compound & space group & case & functional & WF [eV] \\
\hline
monoclinic Ca$_{2}$Ni$_{2}$Ge(100) surface & C2/c, no. 15 & 8.9 Å film & DFT (LDA) & 2.98 \\